Simulation summary

## Li3CuAl2O4F2 (space group R-3m, no. 166)
HSE06 results
computed least direct gap: 4.16 eV

## MoGa6Al7Sb6As7O (space group P1, no. 1)
r²SCANh results
formation energy: -0.39 eV per atom

## Hf2N2Po (space group P4_2/nmc, no. 137)
r²SCAN results
net magnetic moment: 0.00 μB per atom

## Aurivillius-phase lead bismuth niobate (space group Cmc2_1, no. 36)
r²SCAN results
formation energy: -2.16 eV per atom

## Nb2MoO8 (space group P1)
r²SCAN results
density: 4.39 g/cm³
energy above competing phases: 14 meV/atom
cohesive energy: 6.33 eV/atom

## KSr2Ti2TaN6 (space group P4/nmm)
r²SCAN results
net magnetic moment: 0.00 μB per atom

## Ba2Sc2O5 (space group Ima2)
r²SCAN results
net magnetic moment: 0.00 μB per atom

## NaMg4Ta4WRu2 (space group P4/mmm, no. 123)
PBEsol results
volume: 18.9 Å³ per atom

## B5AsP4 (space group R3m)
HSE06+D3 results
net magnetic moment: 0.00 μB per atom

## (011) GdSc22AlTe12S24 surface (space group Pmm2, no. 25)
r²SCAN+rVV10 results
surface energy: 0.62 J/m²

## Li2IrB2 (space group P4/mbm, no. 127)
r²SCAN results
net magnetic moment: 0.00 μB per atom

## CsCu4As2 (space group R-3m)
r²SCAN results
formation energy: -0.22 eV per atom

## SmScSeS2 (space group Pna21), (010) surface
r²SCAN results
surface energy: 0.79 J/m²

## Mg5Zn4O9 (space group P-3m1)
r²SCAN results
formation energy: -2.33 eV per atom

## RbY3In2Se6 (space group P-1, no. 2)
r²SCAN+rVV10 results
net magnetic moment: 0.00 μB per atom

## Ni4O(OH)4F2 (space group P4/mbm, no. 127)
r²SCAN+U results
formation energy: -1.38 eV per atom

## MgS2Br4 (space group P2_12_12, no. 18)
r²SCAN+rVV10 results
computed least direct gap: 2.32 eV

## (001) CoRu2Pt2Al4 surface (space group I4/mmm, no. 139)
r²SCAN results
surface energy: 1.62 J/m²

## Li2HgSiO4 (space group I-42m, no. 121)
a fit to the RPA's screening (on r²SCAN's bands) results
inverse range of the screening: 1.37 Å⁻¹

## Mg2ZnBN3 (space group P6_3/mmc, no. 194)
r²SCAN results
volume: 12.1 Å³ per atom

## LiGdHg4Cd6Te6Se6 (space group P1, no. 1)
HSE06 results
computed band gap: 0.88 eV

## TiNbMoN3 (space group R3c)
r²SCAN results
net magnetic moment: 0.00 μB per atom

## KZr2BO2 (space group P-3m1, no. 164)
r²SCAN results
formation energy: -2.03 eV per atom

## CsNb7W2Si18N36 (space group P-6m2, no. 187)
r²SCAN results
net magnetic moment: 0.00 μB per atom